Calculated properties

According to B3LYP-D4/C-PCM with no outer waters, [Ga(C₃H₄N₂)₂(OH)(H₂O)₃]2+ in water (octahedral, singlet, ligand bound by 2 ring N, protonated at ring N ×2; ligand, in any protonation state: pyrazole) has an O–H bond length for the most positively charged H of 0.973 angstrom, a zero-point energy of 618.5 kJ mol⁻¹ and a coordination number of the Ga center of 6. According to B3LYP-D4/C-PCM with no outer waters, the aqueous [B(C₂H₄NO₂)(C₂H₅NO₂)(OH)₂] complex (tetrahedral, singlet, ligand bound by 1 amine N and 1 carboxyl O, protonated at amine N; ligand, in any protonation state: glycinate) has an O–H bond length for the most positively charged H of 0.967 angstrom, a zero-point energy of 495.2 kJ mol⁻¹ and a coordination number of the B center of 4. At the B3LYP-D4/C-PCM with no outer waters level, [Cu(C₄H₄O₄)(H₂O)]⁻(aq) (distorted T-shaped, singlet, ligand bound by 2 carboxyl O; ligand, in any protonation state: succinate) shows an O–H bond length for the most positively charged H of 0.971 angstrom, a zero-point energy of 278.6 kJ mol⁻¹ and a coordination number of the Cu center of 3. According to B3LYP-D4/C-PCM with no outer waters, aqueous [CeF4(H2O)3]⁻ (distorted capped trigonal prismatic, doublet) has an O–H bond length for the most positively charged H of 0.970 angstrom, a zero-point energy of 198.3 kJ mol⁻¹ and a coordination number of the Ce center of 7. According to B3LYP-D4/C-PCM with no outer waters, the aqueous [Fe(NO₃)₂(H₂O)₃] complex (pentagonal bipyramidal, quintet, ligand bound by 4 O; ligand, in any protonation state: nitrate) has an O–H bond length for the most positively charged H of 0.972 angstrom, a zero-point energy of 272.9 kJ mol⁻¹ and a coordination number of the Fe center of 7. According to B3LYP-D4/C-PCM with no outer waters, aqueous [VO(C4H4O6)(OH)(H2O)2] (distorted octahedral, singlet, ligand bound by 1 alcohol O and 1 carboxyl O, protonated at alcohol O and carboxyl O; ligand, in any protonation state: L-tartrate) has an O–H bond length for the most positively charged H of 0.973 angstrom, a zero-point energy of 420.2 kJ mol⁻¹ and a coordination number of the V center of 6. At the B3LYP-D4/C-PCM with no outer waters level, [Co(C₆H₅N₃)(OH)(H₂O)₄]2+ in water (octahedral, singlet, ligand bound by 1 ring N, protonated at ring N; ligand, in any protonation state: benzotriazole) shows an O–H bond length for the most positively charged H of 0.974 angstrom, a zero-point energy of 599.6 kJ mol⁻¹ and a coordination number of the Co center of 6. According to B3LYP-D4/C-PCM with no outer waters, the aqueous [ScF₂(OH)(H₂O)₃] complex (distorted octahedral singlet complex) has an O–H bond length for the most positively charged H of 0.971 angstrom, a zero-point energy of 227.4 kJ mol⁻¹ and a coordination number of the Sc center of 6.